DFT (r2SCAN) gives a Zn atom occupying a Tl lattice site in thallium zirconium bromide Tl2ZrBr6 (space group C2/m) (1 in 8) a mean dopant-site bond length (CN = 5) of 2.684 Å and a change in cell volume per atom of 1.980 %.
DFT-PBEsol predicts that a Br atom occupying a B lattice site (5-fold site) in magnesium boride MgB4 (space group Pnma) (1 in 32) (remark: doubtful: a label or description may not fit the structure that was computed) has a mean dopant-site bond length (CN = 5) of 2.425 Å.
DFT (r2SCAN) gives a Hg atom occupying an Al lattice site (5-fold site) in Ti-Co-Cu-Al compound Ti2CoCu3Al2 (space group Pm) (1 in 8) (remark: doubtful: the result may have an error that comes from the set-up or the analysis) a mean dopant-site bond length (CN = 5) of 2.700 Å.
DFT (r2SCAN) gives a Na atom occupying a Sr lattice site (5-fold site) in strontium mercury phosphide Sr2HgP2 (space group Cmc21) (25% Na) (remark: doubtful: the result may have an error that comes from the set-up or the analysis) a mean dopant-site bond length (CN = 5) of 3.125 Å.